Compound; Case; Functional; Remark; Result
gas-phase dissociation MoCpCl(CO)2 → MoCpCl(CO) + CO; -; r2SCAN-D4//ωB97X-D3(BJ); "not checked against measurements; a ground state's spin is unsure"; bond dissociation energy at 0 K 1.72 eV
NO on clean W(110); coverage 0.88 per nm², reacted: split into N (on W) and O (on W), 1 N-O bond opened; RPBE; "the same calculation in r2SCAN+rVV10 missed its lab check; other products may be lower"; reactive adsorption energy from the gas (negative if exothermic) -6.44 eV
amorphous Al2O3 with 7.2 OH per nm²; "surface O atom (bonded to 2 Al; accepting an H bond from N; 2.4 Å below the adsorbate-free surface's top heavy atom) beside reacted W(NtBu)2(NMe2)2 (turned into C12H31N4W (with H from the slab, on O)), coverage 0.45 per nm²"; r2SCAN ΔSCF on r2SCAN+rVV10 geometries; "its lab check passed, but had no case like this; one small patch, and a learned potential made the glass; the surface is metastable, as it has a lower form; other products may be lower"; "core-level O 1s binding energy (from the vacuum level of the adsorbate-free surface, calibrated to one measured line) 535.36 eV; core-level O 1s binding-energy shift (relative to the substrate's own line) -0.68 eV; initial-state part of the O 1s shift (relative to the substrate's own line) -0.46 eV; final-state (screening) part of the O 1s shift (relative to the substrate's own line) -0.22 eV"
gas-phase dissociative ionization e⁻ + GeH3(tBu) → GeH3⁺ + tBu + 2 e⁻; -; r2SCAN-D4//ωB97X-D3(BJ); not checked against measurements; thermochemical threshold energy at 0 K 10.78 eV